First-principles data

Calculations on the reaction pyrrole → NC4H4* + H* (by N-H scission, opening one of the surface's Si-O bonds) on OH-terminated amorphous SiO2 (4.1 OH nm⁻²) (supercell area 1.45 nm², p_gas = 10 Pa) with transition-state theory on r2SCAN+rVV10 (remark: this method missed its lab check on sticking probabilities; one patch of a glass that a learned potential made; the adsorbed and transition states count from slightly different forms of the surface; the slab has a lower form; with estimated vibrations) yield a lg(A/s⁻¹) for the forward reaction of the adsorbed reactant, T = 250 °C of 11.3 and a common logarithm of the forward reaction rate coefficient (per second, from the adsorbed state) at 250 °C of -8.4. With transition-state theory on r2SCAN+rVV10, we obtain for the reaction AlMe2(OiPr) → AlMe(OiPr)* + Me* (AlMe2(OiPr) = isopropoxodimethylaluminium) at a full inhibitor layer of butanethiol (bound by BuSH → C4H9S* + ½ H2; 5.7 per nm²) on clean (0001) facet of Ru (supercell area 1.57 nm², p_gas = 10 Pa) (remark: not checked against measurements; an unconfirmed saddle; the inhibitors move aside, over an unknown barrier; with estimated vibrations) a lg(A/s⁻¹) for the forward reaction of the adsorbed reactant, T = 250 °C of 11.0 and a common logarithm of the forward reaction rate coefficient (per second, from the adsorbed state) at 250 °C of -9.5. With transition-state theory on r2SCAN+rVV10, we obtain for the reaction [O]* + MoCl5 → Cl* + [O]MoCl4* at a full inhibitor layer of pivalic acid (bound by tBuCOOH → C5H9O* + O* + ½ H2; 2.6 per nm²) on bare Mo(110) (1.54 nm² cell, gas at 10 Pa) (remark: not checked against measurements; from a constrained structure, not a true saddle; the adsorbed precursor is ionized, so this holds only at about one per cell; the rate leaves out the wait in a deeper state, so may be far too fast; the top may be a constrained point on the way into the layer; with estimated vibrations) a lg(A/s⁻¹) for the forward reaction of the adsorbed reactant, T = 400 °C of 12.4 and a common logarithm of the forward reaction rate coefficient (per second, from the adsorbed state) at 400 °C of 10.5. Calculations on the reaction RuCpEt(CO)2 → Ru(C5H5)Et(CO)* + CO* (RuCpEt(CO)2 = dicarbonyl(cyclopentadienyl)(ethyl)ruthenium) on clean (110) facet of W (supercell area 1.13 nm², p_gas = 10 Pa) with transition-state theory on r2SCAN+rVV10 (remark: this method missed its lab check on sticking probabilities; a higher saddle may lie on the way; an unconfirmed saddle; with estimated vibrations) yield a lg(A/s⁻¹) for the forward reaction of the adsorbed reactant, T = 250 °C of 14.1 and a common logarithm of the forward reaction rate coefficient (per second, from the adsorbed state) at 250 °C of 11.9. With transition-state theory on r2SCAN+rVV10, we obtain for the reaction CoCp(CO)2 → Co(C5H5)(CO)* + CO (CoCp(CO)2 = dicarbonyl(cyclopentadienyl)cobalt) on OH-terminated amorphous Al2O3 (7.2 OH nm⁻²) (supercell area 1.11 nm², p_gas = 10 Pa) (remark: this method missed its lab check on sticking probabilities; includes a surface proton's move; one patch of a glass that a learned potential made; the slab has a lower form; with estimated vibrations) a lg(A/s⁻¹) for the forward reaction of the adsorbed reactant, T = 250 °C of 13.9 and a common logarithm of the forward reaction rate coefficient (per second, from the adsorbed state) at 250 °C of -1.2. Calculations on the reaction N-H* + Ru(tmm)(CO)3 → N-Ru(CO)3(tmm·H)* (Ru(tmm)(CO)3 = tricarbonyl(trimethylenemethane)ruthenium) at a full inhibitor layer of 1,2,4-triazole (bound by triazole + NH2* → C2H2N3* + NH3; 3.4 per nm²) on NH2/NH-terminated amorphous Si3N4 (4.3 NH2/nm², 4.3 NH/nm²) (supercell area 1.16 nm², p_gas = 10 Pa) with transition-state theory on r2SCAN+rVV10 (remark: not checked against measurements; an unconfirmed saddle; its edge-sharing tetrahedra may be unusually reactive; one patch of a glass that a learned potential made; the slab has a lower form; with estimated vibrations) yield a lg(A/s⁻¹) for the forward reaction of the adsorbed reactant, T = 250 °C of 13.2. Calculations on the reaction HfCl4 → HfCl3* + Cl* at a full inhibitor layer of bis(dimethylamino)dimethylsilane (bound by SiMe2(NMe2)2 + H* → SiC4H12N* + C2H7N; 1.7 per nm²), less one molecule per cell, on OH-terminated amorphous HfO2 (6.7 OH nm⁻²) (supercell area 1.19 nm², p_gas = 10 Pa) with transition-state theory on r2SCAN+rVV10 (remark: not checked against measurements; one patch of a glass that a learned potential made; with estimated vibrations) yield a lg(A/s⁻¹) for the forward reaction of the adsorbed reactant, T = 250 °C of 12.7 and a common logarithm of the forward reaction rate coefficient (per second, from the adsorbed state) at 250 °C of 8.4. With transition-state theory on r2SCAN+rVV10, we obtain for the reaction AlMe2(OiPr) → AlMe(OiPr)* + Me* (AlMe2(OiPr) = isopropoxodimethylaluminium) at a full inhibitor layer of butanethiol (bound by BuSH → C4H9S* + ½ H2; 6.1 per nm²), less one molecule per cell, on bare Cu(111) (1.48 nm² cell, gas at 10 Pa) (remark: not checked against measurements; with estimated vibrations) a lg(A/s⁻¹) for the forward reaction of the adsorbed reactant, T = 250 °C of 13.1 and a common logarithm of the forward reaction rate coefficient (per second, from the adsorbed state) at 250 °C of 0.2. With transition-state theory on r2SCAN+rVV10, we obtain for the reaction N-H* + HfCp2Me2 → N-Hf(C5H5)Me2* + CpH (HfCp2Me2 = bis(cyclopentadienyl)dimethylhafnium) on AlN(0001) with 0.75 ML NH2 + 0.25 ML NH3 on the surface Al atoms (supercell area 1.00 nm², p_gas = 10 Pa) (remark: this method missed its lab check on sticking probabilities; crowded by its periodic images; the polar slab has an unscreened field) a lg(A/s⁻¹) for the forward reaction of the adsorbed reactant, T = 250 °C of 11.6 and a common logarithm of the forward reaction rate coefficient (per second, from the adsorbed state) at 250 °C of -12.6. Calculations on the reaction SiMe3(NMe2) → SiMe3* + NMe2* (SiMe3(NMe2) = (dimethylamino)trimethylsilane) on bare TiN(100) (1.16 nm² cell, gas at 10 Pa) with transition-state theory on r2SCAN+rVV10 (remark: this method missed its lab check on sticking probabilities; with estimated vibrations) yield a lg(A/s⁻¹) for the forward reaction of the adsorbed reactant, T = 250 °C of 12.3 and a common logarithm of the forward reaction rate coefficient (per second, from the adsorbed state) at 250 °C of 1.2. With transition-state theory on r2SCAN+rVV10, we obtain for the reaction Mo(NMe2)4 → Mo(NMe2)3* + NMe2* (with further changes of bonds; Mo(NMe2)4 = tetrakis(dimethylamido)molybdenum) on Co native oxide surface model: wurtzite CoO(0001), 5.7 OH/nm², all bridging (supercell area 1.40 nm², p_gas = 10 Pa) (remark: this method missed its lab check on sticking probabilities; an electron probably moves on adsorption; includes a rearrangement of the surface; with estimated vibrations) a lg(A/s⁻¹) for the forward reaction of the adsorbed reactant, T = 250 °C of 12.1 and a common logarithm of the forward reaction rate coefficient (per second, from the adsorbed state) at 250 °C of 5.6.